Computed values

Calculations on the (010) surface of Cs$_2$Li$_3$I$_5$ (space group #12) (9.3-Å-thick slab) with hybrid DFT (HSE06) yield a calculated band gap of 4.73 eV.

With DFT-PBEsol, we obtain for the (010) surface of Sr$_2$LuBiO$_6$ (space group #14) (5.9-Å-thick slab) an IP of 4.91 eV.